{"formula": "Zn3Hg2S4Se", "sg": "I-4m2, tetragonal", "xc": "DFT (PBEsol)", "remark": "without LO-TO splitting", "highest zone-center phonon [cm⁻¹]": 300}
{"formula": "barium copper silver oxide (BaCuAgO2)", "sg": "C2/c, monoclinic", "xc": "HSE06 hybrid DFT", "median energy of the optical transitions [eV]": 6.802}